Calculated properties

reaction TaBr5* + AlCl2* → TaBr4* + AlBrCl2* on the Al-terminated Al3Ta(110) surface / rev-vdW-DF2 (remark: this method puts whole depositions too far uphill) / energy of reaction with all species adsorbed separately -1.61 eV
NiSi (space group Pnma), Zr on Si's site / LAK + defect scattering theory (remark: not checked against measurements) / direction-averaged residual resistivity per atomic percent in the dilute limit 22.3 μΩ cm per at.%
reaction Mo(PhEt)2* → Mo(PhEt)* + PhEt* on Mo(110) precovered with 9.1 H per nm², 1.75 nm² cell, PhEt: ethylbenzene / r2SCAN+rVV10//rev-vdW-DF2 (remark: the same calculation in rev-vdW-DF2 missed its lab check on clean surfaces' barriers; the path may rise further; any barrier to entering the layer is left out; only an estimate, as no saddle converged) / energy of the activated complex relative to the reactant in the gas phase -1.11 eV
dehydrated amorphous SiO2 with strained, exposed Si sites and 1.4 free OH/nm², C atom (in C3H9Si; bonded to 3 H and Si; one of 3 alike) of reacted SiHMe3 (split into C3H9Si (on O) and H (on Si)), coverage = 0.69/nm2 / PBEsol ΔSCF on r2SCAN+rVV10 geometries (remark: its lab check passed, but had no case like this; one small patch, and a learned potential made the glass; the surface is metastable, as it has a lower form; other products may be lower) / C 1s XPS peak position on a binding-energy scale zeroed at the adsorbate-free surface's vacuum level and calibrated with one measured line 289.65 eV
amorphous phase of InGaZnO4 (270 K/ps quench), O atom (bonded to 1 In and 3 Zn; 2.71 Å from the defect) at an O vacancy holding two H (charge 0; as two H on metals; the missing O was bonded to 2 In, 1 Ga and 1 Zn; nearest metals Ga at 1.8 Å, In at 2.2 Å, In at 2.3 Å, Zn at 2.3 Å and In at 3.6 Å) / HSE06 on r2SCAN geometries (remark: such values missed their lab check; a learned potential made the glass) / C_Q(¹⁷O) 3.10 MHz
pristine NiAl (110) facet, Cl atom (bonded to Zr, and to Al of the surface; one of 4 alike) of intact adsorbed ZrCl4, coverage = 1.08/nm2 / PBEsol ΔSCF on r2SCAN+rVV10 geometries (remark: its lab check passed, but had no case like this) / Cl 2p3/2 core-level binding energy (CLBE, Fermi-level reference, aligned to one measured peak) 198.79 eV
gas-phase reaction GaH2(nPr) → GaH2 + nPr / r2SCAN-D4//PBE0-D3(BJ) (remark: not checked against measurements) / reaction enthalpy for bond cleavage at 298 K 274.4 kJ mol⁻¹
baddeleyite (ZrO2), C at the O position complexed with Ge at the Zr position (C_O–Ge_Zr), charge -2, on the O site with 4 Zr at 2.15 to 2.27 Å, atom: Zr with 6 O at 2.07 to 2.29 Å and 1 C at 2.26 Å, 2.3 Å from the defect / r2SCAN ΔSCF (remark: such values missed their lab check, which had only other elements) / Zr 3d core-electron binding energy shift (ΔCEBE) relative to the pristine lattice -1.30 eV / initial-state term of ΔEB(Zr 3d) (defective minus perfect crystal) -1.00 eV / final-state contribution to the Zr 3d core-level shift relative to the perfect crystal -0.30 eV
Σ75 (7-51)[11-2] symmetric tilt grain boundary in rock-salt TaC / DFT (PBEsol) (remark: not checked against measurements; a lower structure may exist; may depend on the cell's size) / work of separation per unit area 3.71 J m-2
Y-substituted wurtzite Al0.67Sc0.33N (4.17% cation-site substitution), fully relaxed, single Al30Sc16Y2N48 SQS, single domain / DFT (LDA) (remark: not checked against measurements) / elastic stiffness constant C11 297 GPa / elastic stiffness constant C12 160 GPa / elastic stiffness constant C13 140 GPa / elastic stiffness constant C33 175 GPa / elastic stiffness constant C44 101 GPa
gas-phase reaction SiMe3(CH2SiMe3) → SiMe3 + CH2SiMe3 / a collision-limit estimate on ωB97M(2)//PBE0-D3(BJ) (remark: not checked against measurements) / log10 of an upper bound on the high-pressure rate constant in s⁻¹ at 200 °C -22.5 / log10 of an upper bound on the high-pressure rate constant in s⁻¹ at 300 °C -14.9 / log10 of an upper bound on the high-pressure rate constant in s⁻¹ at 400 °C -9.6
zinc-blende GeSi (space group F-43m), Zn on Ge's site, ordered model, charge -2, no free-carrier scattering, 1e20 defects/cm³ / r2SCAN + T-matrix and Boltzmann transport (remark: this method missed its lab check on dopants that give free carriers; the real, disordered material conducts heat much less well) / LTC at 300 K with the defect modelled solely by its mass difference ΔM 126 W/(m·K) / lattice thermal conductivity κL at 300 K including only the force-constant perturbation of the defect 84.5 W/(m·K)
(0001)-oriented wurtzite GaN between short-circuited nitrogen-terminated ZrN(111) electrodes, 8 cation layers, rock-salt ZrN strained to match the film, abrupt interfaces, single domain, layers numbered along the polarization direction / r2SCAN+rVV10 (remark: not checked against measurements) / average Bader charge of the cations in cation plane 1 1.60 e / average Bader charge of the cations in cation plane 2 1.60 e / average Bader charge of the cations in cation plane 3 1.62 e / average Bader charge of the cations in cation plane 4 1.62 e / average Bader charge of the cations in cation plane 5 1.62 e / average Bader charge of the cations in cation plane 6 1.62 e
Si(100)-(2×1) passivated with one Cl per dimer atom (two per dimer), etch step (*Ge)SiCl3 → *GeCl + SiCl2(g) (SiCl2 leaving; once the site has reacted with 2 Cl2; Ge in place of three of the site's Si neighbours), surface area of 1.18 nm² per cell / r2SCAN+rVV10 (remark: this method missed its lab check on desorption; includes the strain of a crowded layer) / ΔE_rxn (to separated products) 1.29 eV
amorphous mixed oxide of indium, gallium and zinc in the atomic proportions 4:1:1, H atom (neighbours In at 1.80 Å (which has 4 O), In at 2.35 Å (4 O); nearest O at 2.66 and 2.70 Å) at an O vacancy holding one H (charge 0; as H on metal; the missing O was bonded to 3 In and 1 Ga; nearest metals In at 2.1 Å, In at 2.4 Å, Ga at 2.6 Å, In at 3.0 Å and In at 3.0 Å) / DFT (r2SCAN) (remark: a learned potential made the glass; this form is never the stable one in HSE06) / site-projected s spin magnetisation (PAW sphere) 0.013 electrons
fcc iridium (111) junction containing 6.9 oxygen atoms per square nanometre at the interface, stack given from the bottom upwards, close-packed rows parallel, two leads in alignment / DFT (r2SCAN) (remark: this method missed its lab check; an idealized interface) / separation energy per unit area at the weakest plane 2.76 J m-2
clean ruthenium (0001) surface, reaction MoCl5 → MoCl4* + Cl* at a full inhibitor layer of bis(dimethylamino)dimethylsilane (bound by SiMe2(NMe2)2 → SiC6H17N2* + ½ H2; 1.9 per nm²), A = 1.57 nm² per cell / optB88-vdW//r2SCAN+rVV10 (remark: not checked against measurements; the inhibitors move aside, over an unknown barrier) / final-state energy with products adsorbed, relative to reactants at infinite separation -3.97 eV
gaseous SnMe3(SiCl3)⁺, doublet, cation of: trimethyl(trichlorosilyl)tin / ωB97X-D3(BJ) / Hirshfeld charge of the tin atom 0.57 e / Hirshfeld fragment charge per coordinated methyl group 0.01 e / Hirshfeld charge on the trichlorosilyl ligand 0.42 e / Hirshfeld spin on Sn 0.25 / Hirshfeld spin population per CH3 ligand 0.04 / Hirshfeld spin population on the trichlorosilyl ligand 0.63
the gas-phase ion-pair formation e⁻ + GeCpMe3 → GeMe3⁺ + Cp⁻ + e⁻ / r2SCAN-D4//ωB97X-D3(BJ) (remark: not checked against measurements) / 0 K thermochemical threshold energy 7.24 eV
orthorhombic (Pca2_1) ZrO2(001) ferroelectric capacitor with Ta-terminated TaC(111) electrodes at zero bias, 8 cation monolayers, rocksalt TaC epitaxially strained to the ferroelectric, atomically sharp interfaces, monodomain, P referenced to the Fm-3m fluorite phase / TASK on r2SCAN+rVV10 geometries (remark: the same calculation in r2SCAN+rVV10 missed its lab check; includes any change in the interface's bonding) / change in electron Schottky barrier height on polarization reversal (P away from minus toward the electrode) -0.64 eV
the gas-phase dissociative electron attachment e⁻ + Ga(CH2tBu)Cl2 → Ga(CH2tBu)Cl⁻ + Cl / r2SCAN-D4//ωB97X-D3(BJ) (remark: not checked against measurements) / 0 K thermochemical threshold energy 2.54 eV
GaN, Pt at the Ga position (Pt_Ga), μ_tot(q = +1) = 2 μB, μ_tot(q = 0) = 3 μB / DD-r2SCAN (remark: such values missed their lab check) / Eem for electron capture at q = +1 (vertical, if radiative) 1.94 eV / vertical defect-to-conduction-band transition energy, initial charge 0 3.08 eV / vertical emission energy for radiative hole capture at charge state 0 0.61 eV / vertical valence-band-to-defect transition energy, initial charge +1 1.75 eV
amorphous In-Ga oxide (In:Ga = 1:5), In atom (bonded to 6 O; 3.88 Å from the defect) at an O vacancy holding one H (charge -1; as H on metal; the missing O was bonded to 3 Ga; nearest metals Ga at 1.8 Å, Ga at 1.9 Å, Ga at 2.2 Å, Ga at 3.3 Å and Ga at 3.9 Å) / DFT (r2SCAN) (remark: not checked against measurements; a learned potential made the glass; metals trap two of the electrons, and in HSE06 such forms are almost never as stable as charge +1; without the cell's charged background, about 0.2 eV higher per unit of positive charge; with the core hole its sign may differ) / initial-state contribution to the In 1s binding energy shift from the average over In atoms in the defect-free film -0.27 eV / In 1s binding energy shift in the initial-state approximation, relative to the same atom without the defect 0.05 eV
Ni2LiSi (space group Fm-3m), after r2SCAN structural relaxation / LAK + Boltzmann transport with a constant relaxation time (remark: the same calculation in r2SCAN missed its lab check on Hall coefficients for a constant mean free path) / ordinary Hall coefficient for ωcτ ≪ 1 at 295 K (RH < 0 for electrons) 0.502 ×10⁻¹⁰ m³/C